DFT results

Within r2SCAN on r2SCAN+rVV10 geometries, a surface Pt atom (bonded to 9 Pt, and to 2 C of the adsorbate; 0.1 Å above the adsorbate-free surface's top heavy atom; one of 2 alike) beside intact adsorbed aniline on bare Pt(111) surface (adsorbed at an areal density of 0.94/nm²) is found to have an initial-state Bader charge of Pt (no core hole) of 0.03 e, a Bader charge on Pt in the core-hole state, including the charge of the hole of 0.07 e and a max–min spread in initial-state Pt 4f7/2 chemical shifts among like atoms of 0.14 eV.

Within DFT-r2SCAN, an extra Pt atom in amorphous Ti47N33O20 (relaxed from the largest voids, mean over sites) (remark: a learned potential made the glass) is found to have a Bader charge of Pt at the saddle point of the lowest-barrier hop of -0.96 e, a Bader volume of Pt at the saddle point of the lowest-barrier hop of 24.8 Å3, a local magnetic moment of Pt at the transition state of the lowest-barrier jump of 0 μB and a NN distance of Pt (saddle point, lowest-barrier hop) of 2.27 Å.

substitutional Pt on the Cu site in amorphous Cu50Zr50 (average over sites) was studied in DFT-r2SCAN (remark: a learned potential made the glass), where its net atomic charge of Pt from Bader analysis equals -2.12 e, its volume of the Bader basin of Pt equals 25.2 Å3, its magnetic moment of the platinum atom, m(Pt) equals 0 μB and its nearest-neighbour distance from Pt equals 2.59 Å.

an excess Pt atom in non-crystalline Si3N4 (in charge state 0, mean value across supercells) was studied in DFT-r2SCAN (remark: a learned potential made the glass), where its Bader charge of Pt at the highest-energy point of the migration path equals -0.44 e, its net spin moment at the transition state of migration equals 0.0 μB, its minimum Pt–neighbour separation at the saddle point of the migration path equals 2.08 Å and its elastic strain energy of the glass network at the migration transition state equals 2.50 eV.

Vacancy-mediated migration of platinum in molybdenum monocarbide (space group P-6m2) (C-site substitutional–vacancy pair, vacancy also on the C site) was studied in DFT-r2SCAN, where its Bader charge of Pt in the lowest-energy configuration equals -0.75 e, its Pt magnetic moment in the lowest-energy configuration equals 0 μB, its ground-state relaxation volume equals 12.9 Å3, its shortest Pt-C distance in the lowest-energy state equals 2.40 Å and its shortest Pt-Mo distance in the lowest-energy state equals 2.40 Å.